First-principles data

formula	space group	functional	remark	ΔH_mix relative to InGaSb₂ (P4/nmm) and InGaAs₂ (P4/nmm) [meV atom⁻¹]
In₂Ga₂Sb₃As	P4mm	PET-OMAD-S (machine-learned potential)	doubtful: the cell and its end members may not have kept one structure	19.52
InGaSbAs	P4/nmm	PBEsol	doubtful: the cell and its end members may not have kept one structure	-0.580